compound & symmetry & system & functional & enthalpy of formation [eV per atom] \\
\hline
Cu$_{2}$CdP$_{8}$ & P2$_{1}$/c & - & r2SCAN+rVV10 & -0.14 \\
Po$_{3}$Te$_{2}$ & R$\bar{3}$m & - & rev-vdW-DF2 & 0.00 \\
Li6Pd5As & P2/m & - & DFT (r2SCAN) & -0.49 \\
BaInP$_{2}$N$_{5}$ & P2$_{1}$2$_{1}$2$_{1}$ & - & r2SCAN+rVV10 & -0.86 \\
SiSF$_{8}$ & R3 & - & r2SCAN+rVV10 & -2.54 \\
K$_{3}$CoO$_{4}$ & P2$_{1}$3 & spin-paired calculation & r2SCAN+U & -1.33 \\
ZrTiS$_{3}$ & R$\bar{3}$ & - & DFT (LDA) & -1.62 \\
Mg2NbO2F3 & Pmn21 & - & r2SCAN0 & -3.39 \\